Relaxed structures from a DFT study of HCO adsorbed on Mo(110) precovered with 7.1 CO per nm²

They can include metastable forms and reference structures, such as a clean host or a free molecule. Learned potentials proposed many of the starting structures, and made any amorphous part.

A slab (C9HMo64O9), relaxed in rev-vdW-DF2 with the first 32 atoms held:
83
Lattice="10.9074 0 0 -3.6358 10.2836 0 0 0 22.5" pbc="T T F"
Mo 0 0 6
Mo 2.727 0 6
Mo 5.454 0 6
Mo 8.181 0 6
Mo -0.909 2.571 6
Mo 1.818 2.571 6
Mo 4.545 2.571 6
Mo 7.272 2.571 6
Mo -1.818 5.142 6
Mo 0.909 5.142 6
Mo 3.636 5.142 6
Mo 6.363 5.142 6
Mo -2.727 7.713 6
Mo 0 7.713 6
Mo 2.727 7.713 6
Mo 5.454 7.713 6
Mo 0.909 1.285 8.226
Mo 3.636 1.285 8.226
Mo 6.363 1.285 8.226
Mo 9.089 1.285 8.226
Mo 0 3.856 8.226
Mo 2.727 3.856 8.226
Mo 5.454 3.856 8.226
Mo 8.181 3.856 8.226
Mo -0.909 6.427 8.226
Mo 1.818 6.427 8.226
Mo 4.545 6.427 8.226
Mo 7.272 6.427 8.226
Mo -1.818 8.998 8.226
Mo 0.909 8.998 8.226
Mo 3.636 8.998 8.226
Mo 6.363 8.998 8.226
Mo 5.455 -0.001 10.41
Mo 7.294 2.555 10.432
Mo -1.817 5.141 10.448
Mo 3.638 5.143 10.394
Mo -0.024 7.731 10.427
Mo 0.001 0 10.462
Mo 2.734 0.001 10.461
Mo 8.174 0 10.463
Mo 1.789 2.565 10.461
Mo 4.522 2.564 10.487
Mo 9.989 2.577 10.48
Mo 6.339 5.119 10.46
Mo 0.94 5.165 10.473
Mo -2.717 7.709 10.479
Mo 2.747 7.711 10.497
Mo 5.483 7.719 10.461
Mo 0.935 1.242 12.636
Mo 3.67 1.236 12.609
Mo 5.446 3.898 12.603
Mo 1.805 6.407 12.581
Mo 6.338 9.039 12.643
Mo 3.606 9.059 12.613
Mo 6.348 1.284 12.663
Mo 9.065 1.259 12.678
Mo -0.092 3.789 12.736
Mo 8.121 3.901 12.697
Mo -0.846 6.388 12.691
Mo 7.357 6.487 12.728
Mo -1.787 9.025 12.684
Mo 0.922 9.001 12.655
Mo 2.666 3.726 12.772
Mo 4.634 6.541 12.759
C 9.863 2.727 14.136
C 4.192 4.764 14.127
O 3.029 5.539 14.057
C -2.597 7.556 14.125
C 2.051 2.461 14.19
C 5.176 7.845 14.175
C 5.605 1.633 14.521
C 7.362 4.369 14.517
C -0.086 5.899 14.509
C 1.678 8.683 14.518
O 9.421 1.877 14.907
O -2.147 8.41 14.892
O 1.692 1.623 14.991
O 5.552 8.679 14.975
H 4.45 4.57 15.182
O 5.244 1.796 15.617
O 7.059 4.536 15.63
O 0.246 5.726 15.612
O 2.045 8.529 15.612

A slab (C9HMo64O9), relaxed in rev-vdW-DF2 with the first 32 atoms held:
83
Lattice="10.9074 0 0 -3.6358 10.2836 0 0 0 22.5" pbc="T T F"
Mo 0 0 6
Mo 2.727 0 6
Mo 5.454 0 6
Mo 8.181 0 6
Mo -0.909 2.571 6
Mo 1.818 2.571 6
Mo 4.545 2.571 6
Mo 7.272 2.571 6
Mo -1.818 5.142 6
Mo 0.909 5.142 6
Mo 3.636 5.142 6
Mo 6.363 5.142 6
Mo -2.727 7.713 6
Mo 0 7.713 6
Mo 2.727 7.713 6
Mo 5.454 7.713 6
Mo 0.909 1.285 8.226
Mo 3.636 1.285 8.226
Mo 6.363 1.285 8.226
Mo 9.089 1.285 8.226
Mo 0 3.856 8.226
Mo 2.727 3.856 8.226
Mo 5.454 3.856 8.226
Mo 8.181 3.856 8.226
Mo -0.909 6.427 8.226
Mo 1.818 6.427 8.226
Mo 4.545 6.427 8.226
Mo 7.272 6.427 8.226
Mo -1.818 8.998 8.226
Mo 0.909 8.998 8.226
Mo 3.636 8.998 8.226
Mo 6.363 8.998 8.226
Mo 8.182 0.03 10.438
Mo -1.807 5.144 10.422
Mo 8.184 7.685 10.401
Mo 2.725 0.001 10.456
Mo 1.8 2.555 10.468
Mo 4.537 2.573 10.464
Mo 7.264 2.562 10.464
Mo 9.988 2.571 10.459
Mo 6.361 5.112 10.482
Mo 0.927 5.153 10.48
Mo 3.656 5.176 10.454
Mo -0.006 7.724 10.457
Mo 2.718 7.692 10.459
Mo 5.466 7.742 10.482
Mo -3.63 10.277 10.474
Mo 1.816 10.269 10.488
Mo 0.848 1.273 12.629
Mo 9.116 1.267 12.623
Mo 5.402 3.876 12.645
Mo 1.792 6.441 12.634
Mo 0.927 8.936 12.614
Mo 6.401 8.982 12.601
Mo 3.655 1.27 12.679
Mo 6.299 1.322 12.671
Mo -0.06 3.825 12.713
Mo 2.673 3.757 12.718
Mo 8.117 3.786 12.703
Mo -0.893 6.412 12.688
Mo 4.551 6.378 12.673
Mo 7.285 6.449 12.684
Mo -1.766 9.028 12.663
Mo 3.662 9.026 12.761
C 7.116 2.818 14.14
C -0.89 10.1 14.093
C 4.08 4.664 14.188
O 3.128 5.693 14.152
C 4.832 9.956 14.163
C 1.67 2.844 14.258
C 6.414 6.977 14.435
C 2.547 8.616 14.413
C -0.917 4.144 14.536
C -1.464 7.05 14.541
O 3.464 0.493 14.836
O 6.526 2.087 14.929
O 8.873 0.142 15.188
H 4.377 4.447 15.229
O 1.451 2.423 15.347
O 6.049 7.183 15.527
O 2.122 8.438 15.49
O -1.171 4.207 15.669
O -1.634 7.27 15.669

A slab (C9HMo64O9), relaxed in rev-vdW-DF2 with the first 32 atoms held:
83
Lattice="10.9074 0 0 -3.6358 10.2836 0 0 0 22.5" pbc="T T F"
Mo 0 0 6
Mo 2.727 0 6
Mo 5.454 0 6
Mo 8.181 0 6
Mo -0.909 2.571 6
Mo 1.818 2.571 6
Mo 4.545 2.571 6
Mo 7.272 2.571 6
Mo -1.818 5.142 6
Mo 0.909 5.142 6
Mo 3.636 5.142 6
Mo 6.363 5.142 6
Mo -2.727 7.713 6
Mo 0 7.713 6
Mo 2.727 7.713 6
Mo 5.454 7.713 6
Mo 0.909 1.285 8.226
Mo 3.636 1.285 8.226
Mo 6.363 1.285 8.226
Mo 9.089 1.285 8.226
Mo 0 3.856 8.226
Mo 2.727 3.856 8.226
Mo 5.454 3.856 8.226
Mo 8.181 3.856 8.226
Mo -0.909 6.427 8.226
Mo 1.818 6.427 8.226
Mo 4.545 6.427 8.226
Mo 7.272 6.427 8.226
Mo -1.818 8.998 8.226
Mo 0.909 8.998 8.226
Mo 3.636 8.998 8.226
Mo 6.363 8.998 8.226
Mo 1.789 2.534 10.404
Mo -0.908 2.606 10.435
Mo 7.26 2.583 10.447
Mo 9.073 5.157 10.444
Mo -2.711 7.696 10.45
Mo -0.002 7.713 10.426
Mo 1.837 10.277 10.434
Mo 8.162 0.015 10.462
Mo 4.512 2.551 10.481
Mo 0.918 5.134 10.499
Mo 6.373 5.136 10.483
Mo 3.657 5.171 10.469
Mo 2.721 7.707 10.47
Mo 5.473 7.728 10.465
Mo -0.894 10.273 10.45
Mo 7.271 10.267 10.483
Mo 0.89 1.274 12.59
Mo 3.653 1.284 12.609
Mo -0.006 3.822 12.611
Mo 4.533 6.454 12.643
Mo 3.633 9.016 12.645
Mo 6.374 8.969 12.603
Mo 9.047 1.242 12.692
Mo 6.314 1.322 12.701
Mo 2.684 3.758 12.711
Mo 8.238 3.804 12.689
Mo -0.871 6.418 12.672
Mo 1.806 6.471 12.704
Mo 7.272 6.458 12.672
Mo -1.796 8.973 12.693
Mo 0.932 8.972 12.659
Mo 5.504 3.955 12.772
C 4.764 10.265 14.108
C 1.968 2.587 14.201
C 3.637 4.85 14.232
C 6.572 4.944 14.159
O 3.243 6.193 14.263
C 5.458 1.807 14.473
C 9.081 3.253 14.454
C -0.191 6.014 14.549
C -2.772 9.215 14.452
C 0.383 9.221 14.611
O 7.043 5.775 14.927
O 4.276 9.43 14.871
O 1.661 2.057 15.226
H 3.975 4.533 15.231
O -3.222 9.288 15.526
O 5.08 1.985 15.565
O 9.44 3.073 15.551
O 0.126 5.823 15.651
O 0.199 9.343 15.749

A slab (C9HMo64O9), relaxed in rev-vdW-DF2 with the first 32 atoms held:
83
Lattice="10.9074 0 0 -3.6358 10.2836 0 0 0 22.5" pbc="T T F"
Mo 0 0 6
Mo 2.727 0 6
Mo 5.454 0 6
Mo 8.181 0 6
Mo -0.909 2.571 6
Mo 1.818 2.571 6
Mo 4.545 2.571 6
Mo 7.272 2.571 6
Mo -1.818 5.142 6
Mo 0.909 5.142 6
Mo 3.636 5.142 6
Mo 6.363 5.142 6
Mo -2.727 7.713 6
Mo 0 7.713 6
Mo 2.727 7.713 6
Mo 5.454 7.713 6
Mo 0.909 1.285 8.226
Mo 3.636 1.285 8.226
Mo 6.363 1.285 8.226
Mo 9.089 1.285 8.226
Mo 0 3.856 8.226
Mo 2.727 3.856 8.226
Mo 5.454 3.856 8.226
Mo 8.181 3.856 8.226
Mo -0.909 6.427 8.226
Mo 1.818 6.427 8.226
Mo 4.545 6.427 8.226
Mo 7.272 6.427 8.226
Mo -1.818 8.998 8.226
Mo 0.909 8.998 8.226
Mo 3.636 8.998 8.226
Mo 6.363 8.998 8.226
Mo 1.788 2.534 10.407
Mo -0.912 2.607 10.435
Mo 7.259 2.581 10.447
Mo 9.077 5.152 10.439
Mo 0.006 7.709 10.425
Mo 1.838 10.275 10.439
Mo 8.163 0.016 10.464
Mo 4.512 2.55 10.479
Mo 0.92 5.134 10.496
Mo 6.373 5.139 10.484
Mo 3.657 5.171 10.466
Mo -2.713 7.696 10.452
Mo 2.72 7.704 10.469
Mo 5.47 7.731 10.464
Mo -0.892 10.27 10.458
Mo 7.271 10.269 10.485
Mo 0.888 1.284 12.592
Mo 3.655 1.285 12.607
Mo 0.002 3.83 12.623
Mo -0.859 6.404 12.648
Mo 4.523 6.457 12.644
Mo 6.375 8.978 12.603
Mo 9.046 1.245 12.695
Mo 6.32 1.329 12.701
Mo 2.688 3.767 12.705
Mo 8.248 3.82 12.697
Mo 1.8 6.46 12.724
Mo 7.26 6.461 12.659
Mo -1.793 8.979 12.69
Mo 0.949 8.963 12.661
Mo 3.639 9.019 12.653
Mo 5.503 3.954 12.758
C 4.755 10.281 14.118
C 2.017 2.581 14.209
C 3.641 4.851 14.231
C 6.552 4.953 14.162
O 3.234 6.19 14.278
C -2.777 9.356 14.417
C 5.49 1.853 14.473
C 9.146 3.338 14.455
C 0.427 9.312 14.603
C -0.98 6.542 14.687
O 4.259 9.436 14.866
O 6.96 5.764 14.975
H 3.99 4.527 15.225
O 1.749 2.087 15.26
O 9.535 3.184 15.546
O -3.21 9.469 15.497
O 5.128 2.046 15.568
O 0.243 9.487 15.734
O -1.028 6.583 15.839

A slab (C8Mo64O8), relaxed in rev-vdW-DF2 with the first 32 atoms held:
80
Lattice="10.9074 0 0 -3.6358 10.2836 0 0 0 22.5" pbc="T T F"
Mo 0 0 6
Mo 2.727 0 6
Mo 5.454 0 6
Mo 8.181 0 6
Mo -0.909 2.571 6
Mo 1.818 2.571 6
Mo 4.545 2.571 6
Mo 7.272 2.571 6
Mo -1.818 5.142 6
Mo 0.909 5.142 6
Mo 3.636 5.142 6
Mo 6.363 5.142 6
Mo -2.727 7.713 6
Mo 0 7.713 6
Mo 2.727 7.713 6
Mo 5.454 7.713 6
Mo 0.909 1.285 8.226
Mo 3.636 1.285 8.226
Mo 6.363 1.285 8.226
Mo 9.089 1.285 8.226
Mo 0 3.856 8.226
Mo 2.727 3.856 8.226
Mo 5.454 3.856 8.226
Mo 8.181 3.856 8.226
Mo -0.909 6.427 8.226
Mo 1.818 6.427 8.226
Mo 4.545 6.427 8.226
Mo 7.272 6.427 8.226
Mo -1.818 8.998 8.226
Mo 0.909 8.998 8.226
Mo 3.636 8.998 8.226
Mo 6.363 8.998 8.226
Mo 5.454 0 10.424
Mo 7.297 2.554 10.432
Mo 3.636 5.142 10.361
Mo -0.025 7.729 10.433
Mo 0 0 10.454
Mo 2.736 0.006 10.481
Mo -0.912 2.578 10.476
Mo 1.807 2.572 10.472
Mo 4.535 2.575 10.48
Mo -1.818 5.142 10.459
Mo 6.342 5.101 10.454
Mo 0.93 5.183 10.454
Mo -2.724 7.706 10.476
Mo 2.736 7.709 10.48
Mo 5.465 7.712 10.472
Mo 4.535 10.277 10.481
Mo 9.11 1.265 12.639
Mo 2.726 3.865 12.609
Mo 5.461 3.878 12.595
Mo 1.811 6.406 12.595
Mo 4.545 6.418 12.609
Mo -1.839 9.019 12.639
Mo 3.663 1.194 12.696
Mo 0.924 1.294 12.665
Mo 6.32 1.297 12.665
Mo -0.069 3.821 12.742
Mo 8.145 3.886 12.705
Mo -0.874 6.397 12.705
Mo 7.34 6.462 12.742
Mo 0.952 8.987 12.665
Mo 6.348 8.99 12.664
Mo 3.609 9.09 12.695
C 2.338 2.542 14.011
C 4.933 7.742 14.011
C -0.91 2.659 14.148
C 8.182 7.624 14.148
C 7.234 4.391 14.448
C 0.035 5.893 14.449
O 2.225 1.41 14.569
C 5.756 1.569 14.602
C 1.52 8.712 14.6
O 5.047 8.874 14.568
O 9.501 1.877 14.947
O -2.228 8.406 14.947
O 6.84 4.552 15.538
O 0.428 5.732 15.539
O 5.482 1.696 15.722
O 1.796 8.583 15.72
